[SevenNet-0 (machine-learned potential)] RbKO (F-43m): heat of formation = -0.99 eV/atom